Calculated properties

Within r2SCAN+D3(BJ), C6H6N2O4S (Cc, No. 9) (+2.25% shear strain between [001] and [010]) is found to have a calculated E_g (direct) of 2.921 eV.

WSSe (P3m1, No. 156) (P3m1 order with 13% unlike pairs) was studied in r2SCAN+D3(BJ), where its ΔH_f equals -0.78 eV/atom.

Within r²SCAN, Ga5AlP2As4 (Pmm2, No. 25) (+5.4% shear strain between [010] and [001]) is found to have an average nearest-neighbor distance of 2.391 angstrom, a minimum first-shell distance around Ga of 2.359 angstrom and a distance from gallium to the furthest atom in its first coordination sphere of 2.477 angstrom.

Ni2CuIn (P4/mmm, No. 123) was studied in MACE-MPA-0 (machine-learned potential), where its volume equals 13.4 Å³ per atom.